Computed values

When HgBe3S2Te2 (P3m1) is calculated with r2SCAN+SOC, the ΔHf is -0.54 eV/atom.